DFT results

Compound, Method, Remark, Energy of the quartet relative to the doublet [kJ/mol]
gaseous TaMe2, PBE0-D3(BJ), a ground state's spin is unsure, -2.3